1. RbTlVCl4 (I4mm): r2SCAN+U+rVV10 calculated Eg 2.90 eV